Crystal & Space group & System & Functional & Remark & Result \\
\hline
ZrC & Fm-3m & Mo migration by the interstitial mechanism & r2SCAN meta-GGA & - & Bader charge of Mo (in the lowest state) 0.98 e; magnetic moment of Mo (in the lowest state) 0 μB; relaxation volume (in the lowest state) 27.0 Å³; shortest Mo-C distance (in the lowest state) 1.98 Å; shortest Mo-Zr distance (in the lowest state) 2.49 Å \\
amorphous indium gallium zinc oxide with an atomic ratio of In:Ga:Zn = 2:1:2 & - & In atom (bonded to 5 O at 2.07 to 2.23 Å) (the higher in coupling of 2 such), defect-free, quenched sample 5 & LAK on r²SCAN geometries & such values missed their lab check, which had only other elements; a learned potential made the glass & quadrupole coupling C_Q of ¹¹⁵In 269 MHz \\
amorphous SiO$_2$ with 1.4 free OH per nm² & - & ligand transfer O* + CF4 → O-CF3* + F*, which hands F to a top Si atom (originally bonded to 4 O), 1.45 nm² cell & RPBE//r²SCAN+rVV10 & not checked against measurements; one patch of a glass that a learned potential made; the site is in a strained three-membered ring; the surface is metastable, as it has a lower form & adsorption energy before reaction (negative if bound) 0.28 eV; reaction energy (from the separated reactants to the product) -0.26 eV; reaction energy (from the separated reactants to the product, at the best site found) -1.15 eV \\
amorphous In-Ga oxide (In:Ga = 1:2) & - & O atom (bonded to 3 In and 1 Ga; 3.88 Å from the defect) at interstitial H (charge -1; as a hydroxyl; nearest metals Ga at 2.4 Å, Ga at 2.6 Å, In at 2.7 Å, Ga at 2.9 Å and In at 2.9 Å) & r2SCAN meta-GGA & such values missed their lab check; a learned potential made the glass; metals trap two of the electrons, and in HSE06 such forms are almost never as stable as charge +1; includes a lasting rearrangement of the glass & quadrupole coupling C_Q of ¹⁷O -1.96 MHz; field-gradient asymmetry η 0.67 \\
Ga-Zn-O in the amorphous phase (Ga:Zn at. ratio 2:1) & - & Ga atom (neighbours O at 1.83, 1.85 and 1.93 Å; nearest metal Zn at 2.96 Å; 1.9 Å from the defect) with the most spin in its sphere at an O vacancy holding one H (charge 0; as H on metal; the missing O was bonded to 2 Ga and 1 Zn; nearest metals Ga at 1.7 Å, Ga at 1.9 Å, Zn at 2.0 Å, Zn at 3.1 Å and Ga at 3.3 Å) & LAK on r²SCAN geometries & not checked against measurements; a learned potential made the glass; it may ionize in a larger cell; the isotropic part lacks core polarization; this form is never the stable one in HSE06 & isotropic ⁶⁹Ga hyperfine coupling 3076 MHz; principal ⁶⁹Ga hyperfine value (smallest in size) 2991 MHz; principal ⁶⁹Ga hyperfine value (middle in size) 2993 MHz; principal ⁶⁹Ga hyperfine value (largest in size) 3244 MHz \\
polar orthorhombic (Pca21) ZrO$_2$ with Ti on 12.5% of the cation sites & - & (111) film at 0% biaxial strain, one quasi-random Zr28Ti4O64 cell, uniform polarization reversal through the tetragonal structure & r2SCAN meta-GGA & not checked against measurements & switching barrier 32.7 meV per formula unit; energy of the reversed state relative to the start, with the dopants left in place 6.1 meV per formula unit; spontaneous polarization (half the charge switched along c) 46.4 μC/cm² \\
bare Ge(100) showing the p(2×2) buckled-dimer structure & - & reaction AlMe3 → AlMe2* + Me* (dissociative adsorption), 1.28 nm² cell & rev-vdW-DF2//r²SCAN+rVV10 & not checked against measurements; a more strongly bound state lies off this path & adsorption energy before reaction (negative if bound) -0.52 eV \\
4H-SiC & P63mc & Mg on Si's site next to a vacancy of C, 4H polytype, charge -2, Cs symmetry, local vibrational mode: the 2nd highest of 3, mostly of atoms other than the defect's Mg, in a phonon gap & RPBE at r²SCAN's lattice & its lab check passed, but had no case like this & harmonic wavenumber 680 cm-1 \\